First-principles data

clean W(110), surface W atom (bonded to H and 10 W; level with the adsorbate-free surface's top heavy atom) beside intact adsorbed ZrCp(NMe2)3, θ = 0.88 nm⁻² | r2SCAN+rVV10 (remark: partly dissociated, with a bond stretched by over 18%) | W–H bond length: 2.22 Å | shortest W–W bond length: 2.68 Å | length of the longest tungsten–tungsten bond: 3.20 Å